Calculated properties

Calculations on triclinic Cu3K2Li3O12P3Rb (space group P1) with HSE06 yield an atomic volume of 13.5 A^3/atom.

Calculations on the (010) facet of monoclinic CuP15 (copper phosphide) (space group P2_1/m) with r2SCAN yield a specific surface energy of 0.08 J/m2.

Calculations on V2SiSe2 (space group P-3m1) (no spin) with r2SCAN yield a formation energy of -0.44 eV atom⁻¹.

With r2SCAN, we obtain for Ti3Ta18Nb3Hg5Cd (space group Cmm2) a volumetric mass density of 14.35 g/cm^3, an energy above the lowest-energy combination of other phases of 54 meV atom⁻¹, a cohesive energy of 5.97 eV atom⁻¹ and a DOS at E_F of 1.00 per eV per atom.

With r2SCAN, we obtain for Sc5Ir2O12 (space group C2/m) a formation energy of -2.74 eV atom⁻¹.

With r2SCAN, we obtain for PrRhS3 (space group Pnma) a volumetric mass density of 5.72 g/cm^3 and an energy above the lowest-energy combination of other phases of 99 meV atom⁻¹.

Calculations on Ni replacing Cu (Ni_Cu) in tetragonal CsCuSnS3 (cesium copper tin sulfide) (space group P4/mcc) with r2SCAN, against HSE06's band edges yield a donor depth below E_c of 1.62 eV, an acceptor level above the VBM of 2.28 eV, a depth of the defect's deepest level from the nearer band edge of 1.01 eV, an acceptor-related emission peak energy of 1.28 eV and a classical carrier capture barrier ΔE_b of 1.22 eV.

With r2SCAN, we obtain for tetragonal AsCa2MnN (space group P4/mmm) a shear modulus of 59 GPa and an elastic modulus (E) of 142 GPa.

Calculations on CsScO2 (space group P4/nmm) with r2SCAN yield a formation energy of -2.90 eV atom⁻¹.

With r2SCAN, we obtain for orthorhombic Be18Hf17NbScTe18 (space group Pmm2) a shear modulus of 31 GPa and an elastic modulus (E) of 77 GPa.

With r2SCAN, we obtain for the (10-14) rhombohedral Ge5N10O6Re4Zn3 surface (space group R3m) (remark: may be polar) a specific surface energy of 1.79 J/m2.

With r2SCAN, we obtain for H at an interstitial site (H_i) in rhombohedral Cu3Si2 (copper silicide) (space group R-3m) a change in total magnetic moment of the cell on adding one H atom of 0.00 μB.